Computed values

orthorhombic PbCd$_2$SnSe$_4$ (Pmm2, No. 25)
functional: PBEsol
energy difference ΔE with respect to the Pmmm ordered configuration: -15.50 meV per atom

monoclinic FePd$_2$PtNi$_4$ (Pm, No. 6)
functional: BEEF-vdW
remark: doubtful: it includes the strain energy of another functional's geometry
energy difference ΔE with respect to the Pmmm ordered configuration: 2.752 meV per atom

orthorhombic TaNi$_3$AlGa (Pmm2, No. 25)
functional: SG4
remark: doubtful: it includes the strain energy of another functional's geometry
energy difference ΔE with respect to the Pmmm ordered configuration: 1.019 meV per atom

orthorhombic MgSnS$_2$ (Pmm2, No. 25)
functional: PBEsol
energy difference ΔE with respect to the Pmmm ordered configuration: 4.948 meV per atom

orthorhombic ordered PbS$_{0.25}$Se$_{0.25}$Te$_{0.5}$ (Pmm2, No. 25)
functional: HSE06
energy difference ΔE with respect to the Pmmm ordered configuration: -32.58 meV per atom

monoclinic ordered Hf$_{0.25}$Zr$_{0.5}$Ti$_{0.25}$N (C2, No. 5)
functional: HSEsol
remark: doubtful: it includes the strain energy of another functional's geometry
energy difference ΔE with respect to the Pmmm ordered configuration: -6.137 meV per atom

monoclinic Au$_3$AgBi$_2$In$_2$ (Cm, No. 8)
functional: HSE06
remark: doubtful: it includes the strain energy of another functional's geometry
energy difference ΔE with respect to the Pmmm ordered configuration: -58.97 meV per atom

LaCoInGaBi (P1)
functional: BEEF-vdW
remark: doubtful: it includes the strain energy of another functional's geometry
energy difference ΔE with respect to the Pmmm ordered configuration: 67.55 meV per atom

MgFePdPt (Pmm2)
functional: TM
remark: doubtful: it includes the strain energy of another functional's geometry
energy difference ΔE with respect to the Pmmm ordered configuration: -2.033 meV per atom